| Crystal | Symmetry | System | Functional | Result |
|---|---|---|---|---|
| Ba5Mg | C2/m | (100) surface, 6.8 Å film | HSE06 | calculated band-gap energy 0.00 eV |
| CuCNS | P63mc | Zn substituting for C, 1 in 8 | HISS | calculated ε(lowest unoccupied) − ε(highest occupied) 1.948 eV; total spin moment per cell 2 μ_B; largest single-site spin moment (m_max) 1.269 μ_B |